{"compound": "orthorhombic TiGeO4", "space_group": "Cmmm", "method": "r2SCAN+D3(BJ)", "mean atomic volume [A^3/atom]": 9.8}